Calculated properties

rev-vdW-DF2 predicts that the reaction Sc(Me-amd)3* → Sc(Me-amd)2* + Me-amd* on Al/Sc-terminated Al3Sc(111) precovered with 10.3 Sc per nm² (2.03 nm² cell, Me-amd: N,N'-dimethylacetamidinate) (remark: this method missed its lab check on clean surfaces' barriers; the surface itself rearranges; the program warned about an electronic state) has an intrinsic activation energy of the surface step, from the adsorbed reactant of 0.24 eV, an apparent activation energy relative to the gas-phase reactant of -6.82 eV and a ΔE$_{TS}$ relative to the clean surface (gas-phase reference for both) of -4.38 eV. ωB97M-V//ωB97X-D3(BJ) predicts that the gas-phase reaction Hf(MeCp)2(CH3)2 + Si(OH)(CH3)(OSiH3)2 → Hf(OSi(CH3)(OSiH3)2)(MeCp)(CH3)2 + MeCpH (second reactant: a molecular model of a silanol beside a methyl; surface modeled: a low-k organosilicate; MeCpH: 1-methylcyclopentadiene) has an Eckart tunnelling correction κ for the highest-energy TS at 100 °C of 3.1, an Eckart tunnelling correction κ for the highest-energy TS at 200 °C of 2, an Eckart tunnelling correction κ for the highest-energy TS at 300 °C of 1.6 and an Eckart tunnelling correction κ for the highest-energy TS at 400 °C of 1.4. HSE06 ΔSCF on r2SCAN geometries predicts that a pair made of Ge replacing La and Y replacing La in A-type lanthanum(III) oxide (charge -3, atom: Ge with 2 O at 1.99 to 2.09 Å and 1 La at 3.17 Å, part of the defect) (remark: such values missed their lab check) has a Ge 2p core-level shift with respect to Ge_La in the +1 charge state of -2.98 eV. r2SCAN+rVV10 predicts that Sc-doped tetragonal (P42/nmc) ZrO$_2$ with Sc on 12.5% of cation sites and compensating vacancies on 3.12% of O sites (epitaxially strained to the (111) plane of the polar phase at -2% biaxial strain, in its own lowest-energy orientation, single Zr$_{28}$Sc$_4$O$_{62}$ SQS) (remark: not checked against measurements) has a smallest pseudocubic lattice constant of 5.068 angstrom, an intermediate pseudocubic lattice constant of 5.083 angstrom and a longest pseudocubic lattice parameter of 5.144 angstrom. G0W0 from r2SCAN + r2SCAN relaxation energies gives Br replacing As in CuAu-ordered GaAlAs$_2$ (alloy with ordered site occupancies) (remark: a charge may not be stable; not converged with the cell's size; not checked against measurements) a transition level ε(2+/+) measured from the VBM of 1.52 eV and a transition level ε(+/0) measured from the VBM of 1.49 eV. HSE06 ΔSCF on r2SCAN+rVV10 geometries gives a C atom (in C3H9ClSbSeSi; bonded to 3 H and Si; one of 3 alike) of the adsorbed product of the step O-SbCl2* + Se(SiMe3)2 → O-SbCl(Se(SiMe3))* + SiMe3Cl (earlier: SbCl3 binds at O-H and loses Cl as HCl) on α-cristobalite SiO2(101) with 4.9 single silanols per nm² (coverage 0.61 per nm²) (remark: its lab check passed, but had no case like this; the product may have lower forms; less sure, as electrons probably drifted into a level that the hole pulls down) a BE(C 1s) relative to E$_{vac}$ of the surface prior to adsorption (single-line experimental calibration) of 289.49 eV. RPBE gives a near-interface Si dangling bond with two Si and one Ge back-bonds in the HfO$_2$/SiO$_2$/Si-strained Si$_{0.75}$Ge$_{0.25}$(001) stack (0.4 Å into the Si0.75Ge0.25 from interface 1, the upper (001) face of Si0.75Ge0.25 against SiO2, total charge 0, reaction: Si• + NH3 → Si-NH2 + H) (remark: one path at one site in one model; the bonds that change differ from those named; the released atom ends up bonded, not free; not checked against measurements) an energy of the initial state with respect to the neutral dangling bond plus free NH$_3$ of -0.39 eV and a relative energy of the transition state (zero: separated neutral dangling bond and NH$_3$ gas molecule) of 1.12 eV. transition-state theory on RPBE with PBEsol's prefactor predicts that a lone Rh ad-atom on Zr(0001) (remark: the same calculation in r2SCAN+rVV10 missed its lab check on barriers; the adatom is metastable, as it's lower once it enters or rearranges the surface; the program warned about an electronic state; the slab's magnetism may be an artefact) has a jump rate per path along the easiest diffusion direction at 25 °C of 3.4e+06 s⁻¹, a jump rate per path along the easiest diffusion direction at 100 °C of 5.3e+07 s⁻¹, a jump rate per path along the easiest diffusion direction at 250 °C of 1.2e+09 s⁻¹ and a jump rate per path along the easiest diffusion direction at 400 °C of 6.8e+09 s⁻¹. HSE06-D3(BJ)//r2SCAN+rVV10 predicts that the etch step (*N)2(*NH)Si(SH) + HCl(g) → (*N)2(*NH)SiCl + H2S(g) (HCl replacing SH) on β-Si$_3$N$_4$(0001) surface with 6.0 NH$_2$ groups and 6.0 NH groups per nm² (simulation cell of 1.50 nm²) has a calculated energy gap E$_g$ of the thin slab with its surface states prior to the reaction of 4.36 eV, an E$_{HOMO}$ (slab, before reaction, vs. vacuum) of -5.16 eV, an E$_{LUMO}$ − E$_{vac}$ of the slab before reaction of -0.80 eV, a calculated post-step slab gap (thin slab, incl. surface states, free of gaseous products) of 4.36 eV, an E$_{HOMO}$ − E$_{vac}$ of the slab (after the step, any gaseous product desorbed) of -5.14 eV and a slab LUMO energy vs. vacuum after reaction, with any gas-phase product removed of -0.77 eV. HSE06 on r2SCAN geometries predicts that an O atom (bonded to 3 Ga; 3.38 Å from the defect) at an O vacancy holding one H (charge +1; as H on metal; the missing O was bonded to 1 In and 2 Ga; nearest metals Ga at 1.9 Å, Ga at 1.9 Å, In at 2.4 Å, In at 3.4 Å and Ga at 3.5 Å) in a-In-Ga-O (cation ratio In:Ga = 1:1) (remark: such values missed their lab check; a learned potential made the glass) has a ¹⁷O quadrupole coupling constant (C_Q) of 5.25 MHz. r2SCAN+rVV10 gives a CuInP2S6-type monolayer of AgSbP2S6 (second-lowest form kept from a search in a 2×1 cell, on the polar form's lattice, space group P21) (remark: not checked against measurements; it has no polar well; only roughly relaxed, and may have returned to the polar or another known form) an energy measured from the polar state of 1 meV per 10-atom cell, an absolute potential difference between the vacua on its two sides of 0.01 V and a separation of the two outermost atomic planes of 3.71 angstrom. RPBE on r2SCAN geometries predicts that Li replacing Zr in zirconium boride [P6/mmm] (chemical-potential range limited by precipitation of the pure elements or by vacancies forming spontaneously, without other compounds as competing phases) (remark: not checked against measurements; may not be converged with the cell's size) has a solution energy of Li under Zr-rich conditions, relative to bulk Li of 2.90 eV and a solution energy of Li under B-rich conditions, relative to bulk Li of -0.09 eV. r²SCAN predicts that Zn substituted at the Ti position in non-crystalline Ti$_{47}$N$_{33}$O$_{20}$ (sample mean, one value per site) (remark: not checked against measurements; a learned potential made the glass) has an E$_{sub}$ (vs. bulk Zn and bulk Ti) of 3.47 eV. ωB97X-D3(BJ) gives gaseous ScCl2(NiPr2) (name: dichloro(diisopropylamido)scandium) a Sc Hirshfeld charge of 0.51 e, a q$_{Hirshfeld}$ per Cl atom of -0.30 e and a Hirshfeld group charge of the N(i-Pr)₂ ligand of 0.09 e. r2SCAN+rVV10 predicts that the reaction AlCl3(g) → AlCl2* + Cl* (dissociative adsorption) at two bonded surface atoms (bare Ge and bare Ge) on hydrogen-passivated germanium (110) surface outside the reaction site (A = 1.36 nm² per surface cell) has a length of the newly formed Al-Ge bond in the product of 2.44 angstrom and a length of the newly formed Cl-Ge bond in the product of 2.22 angstrom. LAK on r2SCAN geometries gives an O atom (neighbours Zn at 1.91 Å (which has 4 O), Ga at 1.93 Å (5 O), In at 2.06 Å (5 O); 3.18 Å from the defect) at an O vacancy with one H 2.3 Å away (charge -1; as H on metal; the missing O was bonded to 3 In and 1 Ga; the metals nearest to the vacant site are In at 1.9 Å, In at 1.9 Å, Ga at 2.1 Å, In at 2.6 Å and Ga at 3.6 Å) in amorphous InGaZnO$_4$ (remark: such values missed their lab check; a learned potential made the glass; it may ionize in a larger cell; metals trap two of the electrons, and in HSE06 such forms are almost never as stable as charge +1) a ¹⁷O quadrupole coupling constant (C_Q) of 5.61 MHz and an EFG asymmetry parameter η of 0.76. HSE gives Ru replacing Bi in rhombohedral bismuth(III) telluride [R$\bar{3}$m] a nearest-neighbor Ru-Te distance (charge state 0) of 2.70 angstrom, a Ru off-site displacement, q = 0 of 0.33 angstrom, a nearest-neighbor Ru-Te distance (charge state -1) of 2.68 angstrom and a Ru off-site displacement, q = -1 of 0.31 angstrom. HSE predicts that Ag at an interstitial site in cuprite dicopper oxide (using elemental reference phases for the atomic chemical potentials) (remark: a lower state may be missing; not checked against measurements) has a defect formation energy with E$_F$ halfway between the VBM and CBM of 3.30 eV, a lowest-formation-energy charge state at midgap of 1 e, a formation energy E$_f$ of the defect with charge +1 for a Fermi level at the top of the valence band of 2.28 eV and a formation energy E$_f$ of the defect with charge 0 for a Fermi level at the top of the valence band of 3.68 eV. r2SCAN+rVV10 with HSE06 band edges gives Y on Sb's site in BiSbTe3 [P2/m] (an ordered alloy) (remark: this method missed its lab check) a stable dopant charge state q (the only one) of 0.00 e. r2SCAN+rVV10 predicts that tin(IV) sulfide [P$\bar{3}$m1] (1T, tension along [0001], other stresses relaxed) has an E$_{strain}$ at tensile strain ε = 10% of 11.8 meV/atom, an E$_{strain}$ at tensile strain ε = 11.2% of 14.1 meV/atom, an E$_{strain}$ at tensile strain ε = 12.5% of 16.3 meV/atom, an E$_{strain}$ at tensile strain ε = 15% of 20.7 meV/atom and an E$_{strain}$ at tensile strain ε = 17.5% of 25.0 meV/atom. binary-encounter-Bethe (BEB) theory on G0W0 levels//ωB97X-D3(BJ) predicts that gaseous ScBr2(NH2) (name: amidodibromoscandium) (remark: not checked against measurements) has an ionization rate constant K$_{iz}$ for Maxwellian electrons at T$_e$ = 2 eV of 5.2e-16 m³/s, an ionization rate constant K$_{iz}$ for Maxwellian electrons at T$_e$ = 3 eV of 4.3e-15 m³/s, an ionization rate constant K$_{iz}$ for Maxwellian electrons at T$_e$ = 5 eV of 2.6e-14 m³/s and an ionization rate constant K$_{iz}$ for Maxwellian electrons at T$_e$ = 10 eV of 1.2e-13 m³/s. HSE06 ΔSCF on r2SCAN+rVV10 geometries gives a C atom (in C4H10Al; bonded to 2 H, C and Al; one of 2 alike) of reacted AlEt3 (split into C4H10AlCl (with Cl from the slab, with no bond to the surface) and C2H5 (on Si)) on Si$_{0.5}$Ge$_{0.5}$(100)-(2×1):Cl with one Cl per dimer atom (at a coverage of 0.82/nm²) (remark: not checked against measurements; one random arrangement of the alloy; other products may be lower) a core-level shift (CLS) of C 1s relative to carbon bonded to 2 H, one C and one Al in the free AlEt3 molecule of -0.98 eV. r²SCAN predicts that an In atom (bonded to 5 O and 1 H; to 5 O without the defect; 2.01 Å from the defect) at an O vacancy holding one H (charge -1; as H on metal; the missing O was bonded to 1 In and 2 Ga; nearest metals Ga at 1.6 Å, In at 1.7 Å, Ga at 2.2 Å, Ga at 3.3 Å and In at 3.4 Å) in a-In-Ga-O (cation ratio In:Ga = 1:5) (remark: not checked against measurements; a learned potential made the glass; metals trap two of the electrons, and in HSE06 such forms are almost never as stable as charge +1; includes a lasting rearrangement of the glass; without the cell's charged background, about 0.2 eV higher per unit of positive charge; with the core hole its sign may differ) has an initial-state ΔBE(In 1s) vs. the In mean in the defect-free film of 0.05 eV and an In 1s binding energy shift in the initial-state approximation, relative to the same atom without the defect of -0.36 eV. LAK with a full core hole on r2SCAN geometries predicts that an O atom (neighbours Ga at 1.87 Å (which has 4 O), In at 2.08 Å (5 O), In at 2.19 Å (6 O); 3.76 Å from the defect) at an O vacancy (charge 0; the missing O was bonded to 2 In, 1 Ga and 1 Zn; nearest metals Zn at 1.5 Å, Ga at 1.6 Å, In at 2.7 Å, In at 2.7 Å and Zn at 3.2 Å) in In-Ga-Zn oxide (amorphous, 2:1:2 metal atomic ratio) (broadened by 1 eV, energy scale aligned to the experimental peak of ZnO) (remark: not checked against measurements; a learned potential made the glass) has an O K-edge absorption cross section at the 1st of 3 peaks of 1.05 Mb, a maximum cross-section σ$_{max}$ of O K-edge absorption peak 2 of 3 of 0.74 Mb and an O K-edge NEXAFS cross section at the 3rd of 3 maxima of 0.46 Mb.